{"formula": "fluorinated α-Al2O3(0001), with 10.2 F per nm²", "case": "reaction AlI2* + F* + SiI4(g) → AlI3* + SiFI3(g) at a top Al atom (originally bonded to 3 F and 3 O), in a rebuilt form of the surface, 1.37 nm² cell", "xc": "HSE06-D3(BJ)//r2SCAN+rVV10", "remark": "not checked against measurements; a state may be metastable; the starting site has a lower form; the surface has many rebuilt forms, and lower ones may exist", "reaction energy for uptake of the ligand [eV]": 0.79}
{"formula": "fluorinated monoclinic ZrO2(-111) surface at a F coverage of 18.0 nm⁻²", "case": "reaction Zr(CH3)2* + F* + CH4(g) → Zr(CH3)3* + HF(g) at a top Zr atom (originally bonded to already come out onto the surface, 6.4 Å from its site, and has 6 F), 1.33 nm² cell of a rebuilt version of the surface", "xc": "r2SCAN+rVV10", "remark": "not checked against measurements; includes a rearrangement of the surface; the surface has many rebuilt forms, and lower ones may exist; the surface is metastable, as it has a lower form", "reaction energy for uptake of the ligand [eV]": 2.73}
{"formula": "Mo(110) with an adatom", "case": "reaction Mo* + HCOOH(g) → Mo(HCOO)* + 0.5 H2(g) at the added Mo atom (originally bonded to 4 Mo), 1.75 nm² cell", "xc": "r2SCAN+rVV10", "remark": "not checked against measurements", "reaction energy for uptake of the ligand [eV]": -2.40}
{"formula": "(10-14) MgCl2 surface", "case": "reaction Mg(CH3CN)* + CH3CN(g) → Mg(CH3CN)2* at a top Mg atom (originally bonded to 5 Cl), lateral cell area of 1.56 nm²", "xc": "HSE06-D3(BJ)//r2SCAN+rVV10", "remark": "not checked against measurements; a state may be metastable", "reaction energy for uptake of the ligand [eV]": -0.60}
{"formula": "ScF3(100) at its sixfold site", "case": "reaction ScCl* + F* + SiCl4(g) → ScCl2* + SiFCl3(g) at a top Sc atom (originally bonded to 6 F), 1.62 nm² cell", "xc": "r2SCAN+rVV10", "remark": "not checked against measurements", "reaction energy for uptake of the ligand [eV]": -0.51}
{"formula": "α-AlF3(01-12) carrying one AlF3 adspecies", "case": "reaction AlBr2* + F* + SiBr4(g) → AlBr3* + SiFBr3(g) at the added Al atom (originally bonded to 5 F), lateral cell area of 1.92 nm²", "xc": "rev-vdW-DF2//r2SCAN+rVV10", "remark": "not checked against measurements; a state may be metastable", "reaction energy for uptake of the ligand [eV]": 0.01}
{"formula": "a-HfO2 with 6.7 F/nm²", "case": "reaction Hf* + TMEDA(g) → Hf(TMEDA)* (TMEDA = tetramethylethylenediamine) at a top Hf atom (originally bonded to 5 F and 1 O), lateral cell area of 1.19 nm²", "xc": "ωB97M-V//r2SCAN+rVV10", "remark": "not checked against measurements; a state may be metastable; one patch of a glass that a learned potential made; the surface is metastable, as it has a lower form", "reaction energy for uptake of the ligand [eV]": -2.17}
{"formula": "(001) SnF4 surface", "case": "reaction Sn* + NH3(g) → Sn(NH3)* at a top Sn atom (originally bonded to 6 F), lateral cell area of 1.65 nm²", "xc": "ωB97M-V//r2SCAN+rVV10", "remark": "not checked against measurements", "reaction energy for uptake of the ligand [eV]": -1.43}
{"formula": "GaF3(01-12) + 1 GaF3 unit", "case": "reaction Ga* + F* + Sn(acac)2(g) → Ga(acac)* + SnF(acac)(g) at the added Ga atom (originally bonded to 6 F), lateral cell area of 2.01 nm²", "xc": "RPBE//r2SCAN+rVV10", "remark": "not checked against measurements", "reaction energy for uptake of the ligand [eV]": -0.10}
{"formula": "bare β-Ga2O3(010)", "case": "reaction Ga(acnac)* + Hacnac(g) → Ga(acnac)2* + H* (on O) (acnac = 4-iminopent-2-en-2-olate) at a top Ga atom (originally bonded to 3 O), 1.37 nm² cell", "xc": "ωB97M-V//r2SCAN+rVV10", "remark": "not checked against measurements; the surface is metastable, as it has a lower form", "reaction energy for uptake of the ligand [eV]": -2.72}
{"formula": "bare rutile SnO2(110)", "case": "reaction Sn(OCH3)3* + CH3OH(g) → Sn(OCH3)4* + H* (on O) at a top Sn atom (originally bonded to 5 O), 1.29 nm² cell", "xc": "RPBE//r2SCAN+rVV10", "remark": "not checked against measurements; a state may be metastable; sensitive to the slab's thickness", "reaction energy for uptake of the ligand [eV]": -0.04}
{"formula": "β-ZrF4(100) with one extra ZrF4 unit", "case": "reaction Zr* + F* + H(Me2amd)(g) → Zr(Me2amd)* + HF(g) (Me2amd = N,N'-dimethylacetamidinate) at the added Zr atom (originally bonded to 6 F), lateral cell area of 1.54 nm²", "xc": "HSE06-D3(BJ)//r2SCAN+rVV10", "remark": "not checked against measurements", "reaction energy for uptake of the ligand [eV]": -0.55}